Simulation summary

With r2SCAN meta-GGA, we obtain for a substitutional scandium impurity at the titanium site in Mo$_2$RuTi$_2$ (I4/mmm, no. 139) (on 1 of 10 sublattice sites) a unit cell dimension a of 3.117 Å, a lattice constant c of 15.77 Å, an average bond length at the dopant site (14 nearest neighbors) of 2.919 Å and a change in average atomic volume of 1.029 %.